Calculated properties

crystal & space group & functional & result \\
\hline
Zr3NbW2N6 & Cm & MACE-MPA-0 (machine-learned potential) & shear modulus (Hill average) 99.30 GPa; Young's modulus (Hill average) 265.4 GPa; highest zone-centre vibration of the computed cell 515.7 cm⁻¹; Poisson's ratio (Hill average) 0.336; longitudinal speed of sound in a polycrystal 6.412 km/s; transverse speed of sound in a polycrystal 3.185 km/s \\
Ni6CuAgAl8 & #65 & MACE-MPA-0 (machine-learned potential) & shear modulus (Hill average) 51.62 GPa; Young's modulus (Hill average) 139.2 GPa; highest zone-centre vibration of the computed cell 349.9 cm⁻¹; energy of mixing from Ni3AgAl4 and Ni3CuAl4 in the Cmmm structure 7.315 meV/atom \\
ordered Sn0.25Ge0.75S1.5Se0.5 & #1 & DFT (PBEsol) & shear modulus (Hill average) 11.20 GPa; Young's modulus (Hill average) 27.89 GPa; highest zone-centre vibration of the computed cell 391.3 cm⁻¹; energy of mixing from Sn2S3Se and Ge2S3Se in the C2 structure -0.299 meV/atom; Poisson's ratio (Hill average) 0.246; longitudinal speed of sound in a polycrystal 2.982 km/s \\
L12 CuPt3 & #221 & MACE-MPA-0 (machine-learned potential) & shear modulus (Hill average) 75.41 GPa; Young's modulus (Hill average) 202.9 GPa; energy of mixing from Cu and Pt in the Fm-3m structure -103.6 meV/atom; Poisson's ratio (Hill average) 0.346; longitudinal speed of sound in a polycrystal 4.176 km/s; transverse speed of sound in a polycrystal 2.029 km/s \\